Q: What does r2SCAN meta-GGA give for H_i in magnesium boron nitride [P63/mmc] (remark: may include the filling of a band)?
A: The H binding energy (one added atom) is -1.11 eV.

Q: What does r2SCAN meta-GGA give for H_i in Pd3B [Pnma]?
A: The H binding energy (one added atom) is -0.22 eV, the relaxation volume of one H interstitial is 2.4 Å^3 and the change in total magnetic moment of the cell on adding one H atom is 0.00 μ_B.

Task: estimate the DFT (PBEsol) result for H_i in Ni7PdSi8 [P-1].
Answer: H binding energy (one added atom) -0.79 eV, relaxation volume of one H interstitial 3.1 Å^3 and change in total magnetic moment of the cell on adding one H atom 0.00 μ_B

Q: What does r2SCAN meta-GGA give for H_i in H-type lanthanum disilicate [P-1]?
A: The H binding energy (one added atom) is -2.19 eV, the relaxation volume of one H interstitial is 5.8 Å^3 and the change in total magnetic moment of the cell on adding one H atom is 1 μ_B.

Task: estimate the r2SCAN meta-GGA result for interstitial H in ThSi2-type YSi2 [I41/amd].
Answer: H binding energy (one added atom) -0.75 eV, relaxation volume of one H interstitial 2.9 Å^3 and change in total magnetic moment of the cell on adding one H atom 0.00 μ_B

Q: What does r2SCAN meta-GGA give for H_i in hcp iron?
A: The H binding energy (one added atom) is 0.11 eV, the relaxation volume of one H interstitial is 1.3 Å^3, the change in total magnetic moment of the cell on adding one H atom is -0.53 μ_B and the total moment difference M_tot(host) − M_tot(host + one H atom) is 0.53 μ_B.

Q: What does r2SCAN meta-GGA give for H_i in Pt3Ge2 [Pnma]?
A: The H binding energy (one added atom) is -0.74 eV, the relaxation volume of one H interstitial is 4.6 Å^3 and the change in total magnetic moment of the cell on adding one H atom is 0.00 μ_B.

Q: What does r2SCAN meta-GGA give for H_i in ScPd15Cu4 [P4/mmm]?
A: The H binding energy (one added atom) is 0.11 eV, the relaxation volume of one H interstitial is 2.8 Å^3 and the change in total magnetic moment of the cell on adding one H atom is 0.00 μ_B.

Task: estimate the r2SCAN meta-GGA result for H_i in Zr3Cu4Ge6 [I4/mmm].
Answer: H binding energy (one added atom) -0.63 eV, relaxation volume of one H interstitial 3.6 Å^3 and change in total magnetic moment of the cell on adding one H atom 0.00 μ_B

Task: estimate the r2SCAN meta-GGA result for H_i in ScPd4Cd3 [I4/mmm].
Answer: H binding energy (one added atom) -0.25 eV, relaxation volume of one H interstitial 3.3 Å^3 and change in total magnetic moment of the cell on adding one H atom 0.00 μ_B

Task: estimate the r2SCAN meta-GGA result for interstitial H in Sc6Ni2Ge [Immm].
Answer: H binding energy (one added atom) 0.76 eV, relaxation volume of one H interstitial 0.8 Å^3 and change in total magnetic moment of the cell on adding one H atom 0.00 μ_B

Task: estimate the r2SCAN meta-GGA result for H_i in Ti6CO2 [P-31m].
Answer: H binding energy (one added atom) 0.82 eV, relaxation volume of one H interstitial 0.3 Å^3 and change in total magnetic moment of the cell on adding one H atom 0.00 μ_B

Task: estimate the r2SCAN meta-GGA result for H_i in strontium digallide [P6/mmm].
Answer: H binding energy (one added atom) 0.13 eV, relaxation volume of one H interstitial -0.6 Å^3 and change in total magnetic moment of the cell on adding one H atom 0.00 μ_B

Q: What does r2SCAN meta-GGA give for interstitial H in Ho4Ni10Ga21 [C2/m] (remark: 4f moments left out)?
A: The H binding energy (one added atom) is -0.27 eV, the relaxation volume of one H interstitial is 3.2 Å^3 and the change in total magnetic moment of the cell on adding one H atom is 0.00 μ_B.

Task: estimate the r2SCAN meta-GGA result for H_i in Mo3Zn2N [P4132].
Answer: H binding energy (one added atom) -0.88 eV, relaxation volume of one H interstitial 3.4 Å^3 and change in total magnetic moment of the cell on adding one H atom 0.00 μ_B

Q: What does r2SCAN meta-GGA give for H_i in YMn2Ga5 [I4/mmm]?
A: The H binding energy (one added atom) is -0.33 eV, the relaxation volume of one H interstitial is 3.7 Å^3 and the change in total magnetic moment of the cell on adding one H atom is 0.06 μ_B.

Task: estimate the r2SCAN meta-GGA result for H_i in Ti3GaC [Cmcm].
Answer: H binding energy (one added atom) 0.73 eV, relaxation volume of one H interstitial 0.8 Å^3 and change in total magnetic moment of the cell on adding one H atom 0.00 μ_B

Q: What does r2SCAN meta-GGA give for H_i in ScAu4 [I4/m] (remark: in a cell of 10 atoms)?
A: The H binding energy (one added atom) is -0.71 eV and the relaxation volume of one H interstitial is 3.8 Å^3.

Q: What does r2SCAN+rVV10 give for H_i in Cu3AsTe4 [I-42m]?
A: The H binding energy (one added atom) is -0.74 eV, the relaxation volume of one H interstitial is 3.7 Å^3 and the change in total magnetic moment of the cell on adding one H atom is 0.00 μ_B.

Task: estimate the r2SCAN meta-GGA result for H_i in Ti2WPd [P4/mmm].
Answer: H binding energy (one added atom) 0.09 eV, relaxation volume of one H interstitial 3.0 Å^3 and change in total magnetic moment of the cell on adding one H atom 0.00 μ_B

Task: estimate the r2SCAN meta-GGA result for H_i in RaMn2P2 [I4/mmm] (remark: may include the filling of a band).
Answer: H binding energy (one added atom) -0.99 eV

Q: What does r2SCAN+rVV10 give for interstitial H in Ge2SbTe4 [C2/m]?
A: The H binding energy (one added atom) is -0.52 eV, the relaxation volume of one H interstitial is 17.4 Å^3 and the change in total magnetic moment of the cell on adding one H atom is 0.00 μ_B.

Task: estimate the r2SCAN meta-GGA result for interstitial H in CaNbO3 [Pnma].
Answer: H binding energy (one added atom) -0.58 eV, relaxation volume of one H interstitial -0.8 Å^3 and change in total magnetic moment of the cell on adding one H atom 1.18 μ_B

Task: estimate the r2SCAN meta-GGA result for interstitial H in MnFeCo2 [P4/mmm].
Answer: H binding energy (one added atom) -0.05 eV, relaxation volume of one H interstitial 3.9 Å^3 and change in total magnetic moment of the cell on adding one H atom 0.69 μ_B

Q: What does r2SCAN meta-GGA give for H_i in BaPdZn [P63/mmc]?
A: The H binding energy (one added atom) is 0.13 eV, the relaxation volume of one H interstitial is 1.8 Å^3 and the change in total magnetic moment of the cell on adding one H atom is 0.00 μ_B.

Task: estimate the r2SCAN+rVV10 result for interstitial H in In2AsP [P-4m2] (remark: may include the filling of a band).
Answer: H binding energy (one added atom) -1.53 eV

Task: estimate the r2SCAN meta-GGA result for H_i in Pd6SnSb [P4/mmm].
Answer: H binding energy (one added atom) -0.10 eV, relaxation volume of one H interstitial 1.6 Å^3 and change in total magnetic moment of the cell on adding one H atom 0.00 μ_B

Task: estimate the r2SCAN meta-GGA result for H_i in BaPd5As3 [Cmcm] (remark: in a cell of 36 atoms).
Answer: H binding energy (one added atom) -0.34 eV and relaxation volume of one H interstitial 4.9 Å^3

Q: What does r2SCAN meta-GGA give for interstitial H in Nd2MgTiO6 [P21/c] (remark: in a cell of 20 atoms)?
A: The H binding energy (one added atom) is -2.06 eV and the relaxation volume of one H interstitial is 7.8 Å^3.

Q: What does r2SCAN meta-GGA give for H_i in Co3Ni2 [R-3m]?
A: The H binding energy (one added atom) is -0.17 eV and the relaxation volume of one H interstitial is 2.1 Å^3.

Q: What does DFT-LDA give for H_i in NbGeSb [P4/nmm]?
A: The H binding energy (one added atom) is -0.83 eV, the relaxation volume of one H interstitial is 3.8 Å^3 and the change in total magnetic moment of the cell on adding one H atom is 0.00 μ_B.

Task: estimate the r2SCAN meta-GGA result for H_i in Zr5N2 [C2/c].
Answer: H binding energy (one added atom) 0.82 eV, relaxation volume of one H interstitial 0.9 Å^3 and change in total magnetic moment of the cell on adding one H atom 0.00 μ_B